First-principles data

Formula, Space group, Functional, Remark, Result
bilayer CuF(OH), -, r2SCAN+rVV10, -, W_sep 0.961 J/m2; interlayer shear stiffness 21.9 GPa/nm; interlayer gap between outermost atomic planes 1.01 Å
CaSb, P63/mmc, r2SCAN, -, incompressibility 38 GPa
Fm-3m CaSe(100) on Fd-3m Ge(100), -, r2SCAN+rVV10, -, closest atomic contact across the interface 2.68 Å; interface dipole -1.58 eV
WC(10-10) [P-6m2]/SnO2(110) [P4_2/mnm] contact, -, r2SCAN+rVV10 with HSE06 band edges, this method failed a lab check: a barrier's change between two metals on one substrate, n-type Schottky barrier 0.137 eV; p-type Schottky barrier 2.72 eV
LiTaO3(10−10) (lithium niobate type)–CuPd(110) interface, -, r2SCAN+rVV10, this method failed a lab check: a work of adhesion's change between two substrates, ideal work of separation 1.17 J/m2; work of adhesion (lesser of the work of separation and twice the metal surface energy) 1.17 J/m2; contact angle θ 114 degrees
YCu4Ga, Cmmm, r2SCAN, -, incompressibility 121 GPa
TaVC, P3m1, r2SCAN, -, modulus of rigidity (G) 126 GPa; E-modulus 323 GPa
NdZn(110) [Pm-3m]/CdF2(110) [Fm-3m], -, r2SCAN+rVV10, -, closest atomic contact across the interface 2.30 Å; interface dipole -0.676 eV